Task: estimate the DD-PBE0 on HSE06 geometries result for a vacant O site in ordered Hf0.5Zr0.5O2 in Pc (polar orthorhombic phase, Hf and Zr in alternate (001) planes, charge -1, spin 1/2, on the O site with 2 Hf and 2 Zr at a mean 2.19 Å, about C1 symmetry, nucleus: Zr with 6 O at 2.10 to 2.42 Å, with the most spin) (remark: not checked against measurements; the sign means little, as η is near 1).
Answer: quadrupolar coupling constant of ⁹¹Zr -17.0 MHz

Task: estimate the PBEsol on HSE06 geometries result for a vacancy of Zr in monoclinic ZrO2 in P21/c (charge -1, spin 1/2, about C1 symmetry, nucleus: Zr with 7 O at 2.03 to 2.29 Å, 3.13 Å from the atom with the most spin) (remark: the state is in doubt).
Answer: quadrupolar coupling constant of ⁹¹Zr 20.5 MHz and integrated spin magnetization in the atom's Voronoi volume 0.003 electrons